1. Mo(NH)F₃/β-Mo₂N(001) (mixed Mo/N termination): rev-vdW-DF2 (remark: this method missed its lab check) E_f (vs. Mo(s), HF(g), NH₃(g), H₂(g)) -4.70 eV
2. gaseous Zn(iPr), name: isopropylzinc: ωB97X-D3(BJ) zero-point vibrational energy 2.507 eV
3. gaseous Si(OMe)(OEt), name: ethoxo(methoxo)silicon: r2SCAN-D4//ωB97X-D3(BJ) (remark: not checked against measurements; more diffuse functions might bind the anion more; the ion is at best metastable) adiabatic electron affinity Eea -0.02 eV, VDE (anion) 0.31 eV
4. gaseous Rh(MeCp)(CO)⁻, doublet, anion of: carbonyl(methylcyclopentadienyl)rhodium: ωB97X-D3(BJ) q_Hirshfeld(Rh) 0.02 e, net charge on the methylcyclopentadienyl ligand from Hirshfeld population analysis -0.61 e, Hirshfeld fragment charge of CO -0.41 e, Hirshfeld spin population on the Rh atom 0.76, net spin on the CH₃C₅H₄ ligand in the Hirshfeld scheme 0.14, Hirshfeld spin density on the CO ligand 0.11
5. Si (Fd-3m) with Bi on 0.463% of the Si sites (2.3×10²⁰ cm⁻³), periodic array of neutral dopants, at the undoped r2SCAN lattice, no spin-orbit coupling: LAK on r2SCAN geometries (remark: not checked against measurements) EF − EC (undoped host with the same number of electrons in jellium) 0.115 eV
6. amorphous InGaZnO4, In atom (bonded to 5 O and 1 H; to 5 O without the defect; 2.24 Å from the defect) at an O vacancy holding one H (charge -1; as H on metal; the missing O was bonded to 2 Ga and 1 Zn; nearest metals In at 2.0 Å, In at 2.1 Å, In at 2.4 Å, Ga at 2.8 Å and Ga at 3.5 Å): LAK on r2SCAN geometries (remark: such values missed their lab check, which had only other elements; a learned potential made the glass; it may ionize in a larger cell; metals trap two of the electrons, and in HSE06 such forms are almost never as stable as charge +1) ¹¹⁵In nuclear quadrupole coupling constant (C_Q) -166 MHz
7. gaseous C2F⁺, triplet, cation of: fluoroethynyl radical: B2GP-PLYP-D3(BJ)//ωB97X-D3(BJ) (remark: the singlet is spin-contaminated, so the true gap is probably about twice this) electronic energy of the singlet state with respect to the triplet state 0.31 eV
8. gas-phase dissociation GeH(vinyl)⁻ → Ge(vinyl) + H⁻: ωB97M-V//ωB97X-D3(BJ) (remark: not checked against measurements) dissociation energy (T = 0 K) 3.10 eV
9. rutile-phase TiO₂ containing 2 Bi in place of Ti and 1 vacant O site per 16 formula units, lowest arrangement found, stress-free, space group Cm, the ideal rutile cell's axes a ≤ b: PBEsol (remark: not checked against measurements; the rutile cell can't hold a distortion that may lower it; undoped rutile TiO2 comes out much too soft; includes local shifts around the defects) mean polar displacement Δ_Ti along a 0.026 angstrom, mean polar off-centring of titanium along the b axis 0.026 angstrom, average polar displacement of Ti along c 0.041 angstrom
10. gaseous SiMe2Br⁻, singlet, anion of: bromodimethylsilicon: ωB97X-D3(BJ) distance between the central Si atom and a coordinating C atom 1.935 angstrom, Si–Br interatomic distance 2.430 angstrom, θ(Br–Si–C) 95 degrees, bond angle ∠(C–Si–C) 97 degrees
11. neutral Pd atom interacting with a neutral Cd atom in vacuum, lowest electronic state found, classical scattering by the repulsive part of the potential, Cd striking Pd at rest, by laboratory energy: scalar-relativistic r2SCAN (remark: not checked against measurements) −(1/N)(dE/dx)_n at E = 206 eV 539 eV Å², −(1/N)(dE/dx)_n at E = 617 eV 1040 eV Å², −(1/N)(dE/dx)_n at E = 2056 eV 1930 eV Å², −(1/N)(dE/dx)_n at E = 6169 eV 3210 eV Å²
12. hydrogen-terminated InN(0001) surface, reaction GaCH3(g) + H* → GaH(CH3)* (insertion in a surface bond) at a surface In atom, H on three top atoms in four, 1.30 nm² cell: HSE06-D3(BJ)//r2SCAN+rVV10 (remark: not checked against measurements) Ea from the adsorbed state 1.00 eV, transition-state energy relative to the separated reactants -1.56 eV, reverse activation energy 0.48 eV
13. amorphous InGaZnO_x (In/Ga/Zn molar ratio 1/2/1), In atom (bonded to 5 O; 3.40 Å from the defect) at an O vacancy holding two H (charge 0; as two H on metals; the missing O was bonded to 1 Ga and 3 Zn; nearest metals Zn at 1.7 Å, Zn at 1.9 Å, Zn at 1.9 Å, Ga at 2.4 Å and In at 3.5 Å): LAK on r2SCAN geometries (remark: such values missed their lab check, which had only other elements; a learned potential made the glass; includes a lasting rearrangement of the glass) ¹¹⁵In nuclear quadrupole coupling constant (C_Q) 101 MHz
14. an isolated pair of neutral Al and P atoms, lowest electronic state found, relative to the separate atoms: scalar-relativistic ωB97M-V (remark: not checked against measurements) interaction potential at an internuclear distance of 0.4 Å 952.5 eV, interaction potential at an internuclear distance of 0.45 Å 736.2 eV, interaction potential at an internuclear distance of 0.5 Å 549.4 eV, interaction potential at an internuclear distance of 0.6 Å 308.7 eV, interaction potential at an internuclear distance of 0.7 Å 183.5 eV, interaction potential at an internuclear distance of 0.8 Å 115.3 eV
15. clean p(2×2)-reconstructed Si(100) surface with asymmetric dimers compared with amorphous SiO₂ bearing 4.1 OH groups per nm², initial uptake of B2H6 with no inhibitor, precursor at 10 Pa: transition-state theory on r2SCAN+rVV10 (no better than guessing on published processes) (remark: this method missed its lab check on sticking probabilities; first steps on ideal surfaces, not a film's selectivity; one patch of a glass that a learned potential made; the limits are for a further step that takes 1 s or no time; the slab has a lower form; this approach missed its lab check on selectivity; uptake on bare Si may be too low) log10 relative uptake rate (bare Si vs. SiO₂, 500 °C, lower limit) 3.7, log10 relative uptake rate (bare Si vs. SiO₂, 600 °C, lower limit) 1.8, upper limit of log10 selectivity (ratio of uptake rates) for bare Si over SiO₂ at 500 °C 5.8, upper limit of log10 selectivity (ratio of uptake rates) for bare Si over SiO₂ at 600 °C 5.1
16. gaseous RhF4, name: rhodium tetrafluoride: ωB97M-V without VV10//ωB97X-D3(BJ) net dipole moment 0.01 D